{"compound": "MgNi2In", "space_group": "No. 123", "method": "PBEsol", "remark": "without LO-TO splitting", "highest optical phonon frequency at Γ [cm⁻¹]": 300}
{"compound": "KInSe2", "space_group": "P-3m1", "system": "on the lattice of KScSe2", "method": "PBEsol", "remark": "without LO-TO splitting", "highest optical phonon frequency at Γ [cm⁻¹]": 205}
{"compound": "GaAl2As2Sb", "space_group": "No. 119", "method": "PBEsol", "remark": "without LO-TO splitting", "highest optical phonon frequency at Γ [cm⁻¹]": 365}
{"compound": "TiCoCuAl", "space_group": "No. 47", "method": "EAM (force field)", "remark": "doubtful: it relaxed to a cell whose proportions differ from the given one's by over 8%; without LO-TO splitting", "highest optical phonon frequency at Γ [cm⁻¹]": 302}